DFT results

ScPtAgIn in F-43m, no. 216 by TM => density of states within about 0.2 eV of the Fermi level 0.514 states/eV per atom, mean Fermi velocity 5.676 10⁵ m/s
VPt in P4/mmm, (101) surface, 15.4 Å film by r²SCAN => density of states within about 0.2 eV of the Fermi level 0.860 states/eV per atom
LaIrSbO in P4/nmm, no. 129, (100) surface, slab thickness = 6.3 Å by HSE => density of states within about 0.2 eV of the Fermi level 0.370 states/eV per atom
Ti4Ta4W3 in C2/m, no. 12, (110) surface, slab thickness = 8.9 Å by GAM => density of states within about 0.2 eV of the Fermi level 1.313 states/eV per atom
SrPtAl2 in R-3m, (11-20) surface, 6.5 Å film by r²SCAN (remark: doubtful) => density of states within about 0.2 eV of the Fermi level 0.778 states/eV per atom
Zr4CuSe4S4 in F-43m, no. 216, (001) surface, slab thickness = 5.2 Å by HSEsol => density of states within about 0.2 eV of the Fermi level 0.320 states/eV per atom
Pd2In in Pnma, no. 62, (010) surface, slab thickness = 8.4 Å by HSE => density of states within about 0.2 eV of the Fermi level 0.326 states/eV per atom
Ta2W, (110) film, around 9 Å thick, {611} surface in the parent cubic setting, substitutional Mn on the outermost W sites by GGA-PBEsol => density of states within about 0.2 eV of the Fermi level 1.036 states/eV per atom, spin polarisation near the Fermi level -1.75 %, largest spin moment on one atom 2.874 μB
ordered Sc2S0.5Te2.5 in C2/m, no. 12 by HSE => density of states within about 0.2 eV of the Fermi level 0.097 states/eV per atom
Sc5ZrAu4 in P4/mmm, no. 123 by GGA-PBEsol => density of states within about 0.2 eV of the Fermi level 0.903 states/eV per atom, shear modulus (Hill average) 42.91 GPa, Young's modulus (Hill average) 113.0 GPa, elastic constant C11 149.3 GPa, elastic constant C12 78.20 GPa, elastic constant C13 84.08 GPa
TaNb4Mn5 in P4/mmm by vdW-DF3-opt1 => density of states within about 0.2 eV of the Fermi level 0.324 states/eV per atom
PtHg in P4/mmm, (110) surface, 16.8 Å film by GGA-PBEsol (remark: doubtful) => density of states within about 0.2 eV of the Fermi level 0.340 states/eV per atom
ZrTa2C in Cmmm, no. 65, (100) surface, slab thickness = 4.8 Å by GGA-PBEsol => density of states within about 0.2 eV of the Fermi level 1.104 states/eV per atom
Mo3Co3Al2 in R32, no. 155, (10-10) surface, slab thickness = 4.0 Å by optB88-vdW => density of states within about 0.2 eV of the Fermi level 1.254 states/eV per atom
Y6C2N in C2/m, no. 12 by HSE => density of states within about 0.2 eV of the Fermi level 0.405 states/eV per atom
La2NiSn4 in Amm2, no. 38, (110) surface, slab thickness = 6.4 Å by r²SCAN => density of states within about 0.2 eV of the Fermi level 0.392 states/eV per atom
Sn, (110) film, about 8 Å thick by r²SCAN => density of states within about 0.2 eV of the Fermi level 0.488 states/eV per atom
BaAgZn2 in R-3m by GGA-PBEsol => density of states within about 0.2 eV of the Fermi level 0.664 states/eV per atom, mean Fermi velocity 5.176 10⁵ m/s, shear modulus (Hill average) 14.52 GPa, Young's modulus (Hill average) 39.28 GPa, elastic constant C11 93.08 GPa, elastic constant C12 45.02 GPa
TiPd2, (001) film, about 9 Å thick, with Co for the outermost Pd by r²SCAN (remark: doubtful) => density of states within about 0.2 eV of the Fermi level 0.588 states/eV per atom, spin polarisation near the Fermi level -11.36 %, largest spin moment on one atom 1.559 μB
CoPtNi2 in I4/mmm, no. 139, (100) surface, slab thickness = 9.0 Å by HSE => density of states within about 0.2 eV of the Fermi level 0.278 states/eV per atom, spin polarisation near the Fermi level -15.82 %, largest spin moment on one atom 2.350 μB
Pd5AgSn3 in P6_3/mcm, no. 193, (10-10) surface, slab thickness = 13.7 Å by r²SCAN (remark: doubtful) => density of states within about 0.2 eV of the Fermi level 0.372 states/eV per atom
LaIrPtSi2 in P4/nmm, no. 129, (100) surface, slab thickness = 8.4 Å by GGA-PBEsol => density of states within about 0.2 eV of the Fermi level 0.627 states/eV per atom
Sc2ZrAl6 in P6/mmm, no. 191, (10-10) surface, slab thickness = 19.9 Å by GGA-PBEsol => density of states within about 0.2 eV of the Fermi level 0.441 states/eV per atom
Ba2PdGe in R3m, no. 160, (11-20) surface, slab thickness = 4.5 Å by GGA-PBEsol => density of states within about 0.2 eV of the Fermi level 1.174 states/eV per atom
ScAgZn2 in F-43m, no. 216, (110) surface, slab thickness = 4.5 Å by r²SCAN (remark: doubtful) => density of states within about 0.2 eV of the Fermi level 0.503 states/eV per atom
TiTaWAl, (110) film, t ≈ 12 Å, outermost Al atoms replaced with Ag by r²SCAN => density of states within about 0.2 eV of the Fermi level 0.664 states/eV per atom
Li, (0001) film, with a thickness of about 15 Å by r2SCAN+SOC => density of states within about 0.2 eV of the Fermi level 0.482 states/eV per atom
Au in R-3m, (0001) surface, 4.8 Å film by r²SCAN => density of states within about 0.2 eV of the Fermi level 0.282 states/eV per atom
Ru4Rh5 in I4/mmm, no. 139, (110) surface, slab thickness = 11.3 Å by r2SCAN+rVV10 => density of states within about 0.2 eV of the Fermi level 1.253 states/eV per atom
AlB2 in P6/mmm, no. 191 by LDA => density of states within about 0.2 eV of the Fermi level 0.124 states/eV per atom
Pd4AgSn, (100) film, ~8 Å thick, indexed on the ordered crystal's axes, outermost Pd replaced by Cu by HSE (remark: doubtful) => density of states within about 0.2 eV of the Fermi level 0.297 states/eV per atom
NbNi4 in Imma, no. 74, (100) surface, slab thickness = 7.6 Å by r²SCAN => density of states within about 0.2 eV of the Fermi level 0.960 states/eV per atom